First-principles data

LiBi [P4/mmm] was studied in r2SCAN, where its D(E) averaged from about 0.2 eV below to about 0.2 eV above EF equals 0.310 states/eV per atom and its average Fermi velocity equals 13.92 10⁵ m/s. tetragonal NbMoGa₆ [P4/mmm, #123] (cell parameters taken from NbMoAl₆) was studied in r2SCAN, where its D(E) averaged from about 0.2 eV below to about 0.2 eV above EF equals 0.165 states/eV per atom, its spin polarization near the Fermi level equals 48.95 %, its G_Hill equals 86.67 GPa, its isotropic Young's modulus in the Voigt–Reuss–Hill (VRH) scheme equals 215.9 GPa, its C11 equals 229.9 GPa and its C12 equals 121.2 GPa.